First-principles data

We ran LDA (VWN) on SnInTlZnP4 (space group I-4) (remark: doubtful: it includes the strain energy of another functional's geometry) and found that its ΔH_mix relative to ZnIn2SnP4 (I-42m) and ZnTl2SnP4 (I-42m) is 0.567 meV/atom.